Computed values

r²SCAN gives an O atom (bonded to 2 Ga and 1 Zn at 1.81 to 1.96 Å) in amorphous form of InGaZnO₄ (non-defective cell, melt-quench realization 3) (remark: such values missed their lab check; a learned potential made the glass) a C_Q(¹⁷O) of 5.86 MHz and an asymmetry parameter η of the electric field gradient tensor of 0.35.